Ca2SiO4 (Pna21): theory against experiment

Density
- calculated, r²SCAN: 3.17 g/cm³
- measured: 3.14 g/cm³ (α'L)